DFT results

| Compound | Symmetry | System | Method | Remark | Result |
|---|---|---|---|---|---|
| K2TeBrCl5 | I4mm | uniaxial strain ∥ [100]: +1.2% | GGA-PBEsol | - | strain-induced change in total energy 0.022 meV/atom; applied uniaxial stress (σ > 0 for tension) 0.198 GPa |
| Ga4In2Te5Se | Cm | (010)-plane biaxial strain: +3% | PET-MAD-S 1.6+D3(BJ) (machine-learned potential) | - | strain-induced change in total energy 7.733 meV/atom; average of the two in-plane principal stresses (tension taken as positive) 1.226 GPa |
| ZrNbSi2Bi2 | P4mm | uniaxial strain ∥ [001]: -2.4% | PET-MAD-S 1.6 (machine-learned potential) | - | strain-induced change in total energy 3.496 meV/atom; applied uniaxial stress (σ > 0 for tension) -2.441 GPa |
| SnCd2Cu4SiS2Se6 | Cm | uniaxial strain ∥ [001]: +1% | GGA-PBEsol | - | strain-induced change in total energy 0.407 meV/atom; applied uniaxial stress (σ > 0 for tension) 0.641 GPa |
| Cd4SSe2Te | P-4m2 | uniaxial strain ∥ [001]: -1% | Stillinger-Weber (force field) | - | strain-induced change in total energy 0.545 meV/atom; applied uniaxial stress (σ > 0 for tension) -0.609 GPa |
| Nb2Ca2O7 | C2/m | (001)-plane biaxial strain: +2% | MACE-MPA-0 (machine-learned potential) | - | strain-induced change in total energy 3.659 meV/atom; average of the two in-plane principal stresses (tension taken as positive) 1.708 GPa |
| Y2HfO5 | Cmcm | -1.2% biaxial strain in the (001) plane | PET-OMat-S (machine-learned potential) | - | strain-induced change in total energy 4.149 meV/atom; average of the two in-plane principal stresses (tension taken as positive) -3.575 GPa |
| AgAlSiTe4 | I-4 | +0.8% uniaxial strain along [001] | PET-OMAD-S (machine-learned potential) | - | strain-induced change in total energy 0.224 meV/atom; applied uniaxial stress (σ > 0 for tension) 0.312 GPa |
| HfTi2Cr2N5 | R3m | -1.2% biaxial strain in the (10-10) plane | SevenNet-0 (machine-learned potential) | - | strain-induced change in total energy 2.182 meV/atom; average of the two in-plane principal stresses (tension taken as positive) -2.925 GPa |
| ZrBaF6 | Fm-3m | -2.25% biaxial strain parallel to (110), zero out-of-plane strain | PET-OMAD-S (machine-learned potential) | - | strain-induced change in total energy 7.967 meV/atom; average of the two in-plane principal stresses (tension taken as positive) -2.489 GPa |
| CuAu-ordered CuInS2 | P-4m2 | -0.8% biaxial strain in the (001) plane | DFT-LDA | - | strain-induced change in total energy 0.679 meV/atom; average of the two in-plane principal stresses (tension taken as positive) -0.686 GPa |
| HfO2 | P42/nmc | -0.8% uniaxial strain along [110] | GGA-PBEsol | - | strain-induced change in total energy 1.106 meV/atom; applied uniaxial stress (σ > 0 for tension) -3.787 GPa |
| BiAuTe | C2/c | (001)-plane biaxial strain: +1.6% | GGA-PBEsol | doubtful: it relaxed to a cell whose proportions differ from the given one's by over 8% | strain-induced change in total energy 3.223 meV/atom; average of the two in-plane principal stresses (tension taken as positive) 1.402 GPa |
| Pt3Mo | Pm-3m | (001)-plane biaxial strain: -0.75% | SevenNet-0 (machine-learned potential) | - | strain-induced change in total energy 0.871 meV/atom; average of the two in-plane principal stresses (tension taken as positive) -1.203 GPa |
| Cd3Zn5S6Te2 | P3m1 | +1.6% biaxial strain in the (0001) plane, other dimensions held | SevenNet-0+D3(BJ) (machine-learned potential) | - | strain-induced change in total energy 4.980 meV/atom; average of the two in-plane principal stresses (tension taken as positive) 2.015 GPa |
| Mo2W3Nb3 | Cmm2 | uniaxial strain ∥ [100]: +3% | SevenNet-l3i5 (machine-learned potential) | - | strain-induced change in total energy 7.707 meV/atom; applied uniaxial stress (σ > 0 for tension) 4.820 GPa |
| BaGe2As2 | P4_2mc | +4.5% shear deformation between [001] and [100] | PET-OMAD-S (machine-learned potential) | - | strain-induced change in total energy 4.607 meV/atom; σ_shear 1.257 GPa |
| MoWNbTa | F-43m | uniaxial strain ∥ [001]: +0.75% | SevenNet-l3i5 (machine-learned potential) | - | strain-induced change in total energy 0.417 meV/atom; applied uniaxial stress (σ > 0 for tension) 1.042 GPa |
| CdAg2GeSe3Te | Cm | uniaxial strain ∥ [100]: -0.5% | r2SCAN meta-GGA | - | strain-induced change in total energy 0.104 meV/atom; applied uniaxial stress (σ > 0 for tension) -0.223 GPa |
| Au2V | Cmcm | uniaxial strain ∥ [100]: -4.5% | PET-OMat-S (machine-learned potential) | doubtful | strain-induced change in total energy 20.17 meV/atom; applied uniaxial stress (σ > 0 for tension) -9.439 GPa |
| MgPbSn2Se4 | P2/m | +5.4% shear strain between [100] and [010] | GGA-PBEsol | - | strain-induced change in total energy 6.576 meV/atom; σ_shear 1.536 GPa |
| MnNi2Sb | Pm-3m | (001)-plane biaxial strain: -1.2% | MACE-MPA-0 (machine-learned potential) | - | strain-induced change in total energy 1.233 meV/atom; average of the two in-plane principal stresses (tension taken as positive) -1.131 GPa |
| PbO2 | Pnma | uniaxial strain ∥ [010]: +3% | r2SCAN meta-GGA | - | strain-induced change in total energy 3.996 meV/atom; applied uniaxial stress (σ > 0 for tension) 3.255 GPa |
| C22H18N4O6S2 | P2_1/c | uniaxial strain ∥ [100]: +0.5% | r²SCAN+D3(BJ)-ATM | - | strain-induced change in total energy 0.027 meV/atom; applied uniaxial stress (σ > 0 for tension) 0.193 GPa |
| Mo3V2Nb4 | P-3m1 | (0001)-plane biaxial strain: +1% | GGA-PBEsol | doubtful | strain-induced change in total energy 2.252 meV/atom |
| alpha-Ga4GeO8 | - | uniaxial strain ∥ [010]: +3% | GGA-PBEsol | - | strain-induced change in total energy 7.990 meV/atom; applied uniaxial stress (σ > 0 for tension) 7.878 GPa |
| MoZr4N4 | I4/m | (001)-plane biaxial strain: -0.75% | PET-MAD-S 1.6 (machine-learned potential) | - | strain-induced change in total energy 2.385 meV/atom; average of the two in-plane principal stresses (tension taken as positive) -4.045 GPa |
| Al2InSc3N6 | Amm2 | uniaxial strain ∥ [010]: -2.4% | r2SCAN meta-GGA | - | strain-induced change in total energy 6.238 meV/atom; applied uniaxial stress (σ > 0 for tension) -7.847 GPa |
| LuZnPO | R-3m | +1.2% uniaxial strain along [0001] | MACE-MPA-0 (machine-learned potential) | - | strain-induced change in total energy 1.154 meV/atom; applied uniaxial stress (σ > 0 for tension) 1.897 GPa |
| Si2CN4 | Aea2 | +1% uniaxial strain along [010], other dimensions held | SevenNet-l3i5 (machine-learned potential) | - | strain-induced change in total energy 1.715 meV/atom; applied uniaxial stress (σ > 0 for tension) 4.106 GPa |
| C8H8OS2 | P-1 | (001)-plane biaxial strain: +1% | rVV10 | - | strain-induced change in total energy 0.082 meV/atom; average of the two in-plane principal stresses (tension taken as positive) 0.258 GPa |
| Ba3Ti2O7 | Imm2 | -1% biaxial strain in the (010) plane | rigid-ion Morse (force field) | doubtful | strain-induced change in total energy 1.725 meV/atom; average of the two in-plane principal stresses (tension taken as positive) -1.951 GPa |